## HfF4(100), ligand transfer F* + AlCl3 → Cl* + AlFCl2, which hands Cl to a top Hf atom (originally bonded to 6 F), 1.52 nm² cell
ωB97M-V//r²SCAN+rVV10 results
remark: not checked against measurements
energy of the most strongly bound state found relative to the separated reactants: -2.18 eV
reaction energy from the most strongly bound state found to the separated products: 2.18 eV

## α-AlF3(01-12) at the pentacoordinated surface site, ligand transfer F* + SiBr4 → Br* + SiFBr3, which hands Br to a top Al atom (originally bonded to 5 F), lateral cell area of 1.92 nm²
RPBE//r²SCAN+rVV10 results
remark: not checked against measurements
energy of the most strongly bound state found relative to the separated reactants: 0.18 eV

## fluorinated β-Ga2O3(010), with 11.6 F per nm², ligand transfer F* + AlCl2(CH3) → Cl* + AlFCl(CH3), which hands Cl to a top Ga atom (originally bonded to 3 F and 2 O), 1.37 nm² cell
RPBE//r²SCAN+rVV10 results
remark: not checked against measurements; the surface is metastable, as it has a lower form
energy of the most strongly bound state found relative to the separated reactants: -1.47 eV
reaction energy from the most strongly bound state found to the separated products: 1.02 eV

## LaF3 (0001), ligand transfer F* + GaCl3 → Cl* + GaFCl2, which hands Cl to a top La atom (originally bonded to 9 F), lateral cell area of 1.33 nm²
ωB97M-V//r²SCAN+rVV10 results
remark: not checked against measurements
energy of the most strongly bound state found relative to the separated reactants: -1.94 eV
reaction energy from the most strongly bound state found to the separated products: 2.09 eV

## fluorinated bixbyite In2O3(111), with 3.4 F per nm², ligand transfer F* + AlCl(CH3)2 → Cl* + AlF(CH3)2, which hands Cl to a top In atom (originally bonded to 3 O and 3 F), 1.78 nm² cell
rev-vdW-DF2//r²SCAN+rVV10 results
remark: not checked against measurements
energy of the most strongly bound state found relative to the separated reactants: -2.51 eV
reaction energy from the most strongly bound state found to the separated products: 1.91 eV

## fluorinated m-ZrO2(-111) with 18.0 F/nm², ligand transfer F* + HBr → Br* + HF, which hands Br to a top Zr atom (originally bonded to 5 F and 3 O), lateral cell area of 1.33 nm²
RPBE//r²SCAN+rVV10 results
remark: not checked against measurements; the starting site has a lower form; the surface is metastable, as it has a lower form
energy of the most strongly bound state found relative to the separated reactants: 0.60 eV

## InF3 (01-12), ligand transfer F* + SiCl(CH3)3 → Cl* + SiF(CH3)3, which hands Cl to a top In atom (originally bonded to 6 F), lateral cell area of 1.17 nm²
rev-vdW-DF2//r²SCAN+rVV10 results
remark: not checked against measurements
energy of the most strongly bound state found relative to the separated reactants: -1.25 eV
reaction energy from the most strongly bound state found to the separated products: 0.54 eV

## amorphous Al2O3 surface with an F coverage of 7.2 nm⁻², ligand transfer F* + Al(C2H5)3 → C2H5* + AlF(C2H5)2, which hands C2H5 to a top Al atom (originally bonded to 2 O and 2 F), lateral cell area of 1.11 nm²
ωB97M-V//r²SCAN+rVV10 results
remark: not checked against measurements; one patch of a glass that a learned potential made; the surface is metastable, as it has a lower form
energy of the most strongly bound state found relative to the separated reactants: -2.15 eV
reaction energy from the most strongly bound state found to the separated products: 1.82 eV